Computed values

At the r2SCAN level, a (110) slab of silver copper indium fluoride (AgCuInF6) [C2/c] (CuF2 (out of CuInF3) termination above F, InF (out of CuInF3) and Ag2F4, from the bulk band edges) shows an ionisation energy of 6.00 eV.
According to r2SCAN, the (100) surface of YSe2 [P21/c] (ending in half a plane of Se over Y) has a computed surface gap of 0.29 eV.